{"compound": "In2PPt8", "space_group": "P4/mmm", "system": "(001) surface plane", "method": "RPBE", "E_ads of COOH (RPBE) [eV]": -0.40, "RPBE adsorption energy difference (COOH minus HCOO) [eV]": 0.13, "E_ads of HCOO (RPBE) [eV]": -0.54}
{"compound": "Pt3In2", "space_group": "R-3m", "system": "(0001) surface", "method": "RPBE", "E_ads of COOH (RPBE) [eV]": -0.15, "E_ads of HCOO (RPBE) [eV]": -0.29, "RPBE adsorption energy difference (COOH minus HCOO) [eV]": 0.15}
{"compound": "NiIn2", "space_group": "I4/mcm", "system": "(110) surface", "method": "RPBE", "E_ads of COOH (RPBE) [eV]": 0.03, "E_ads of HCOO (RPBE) [eV]": -0.90, "RPBE adsorption energy difference (COOH minus HCOO) [eV]": 0.93}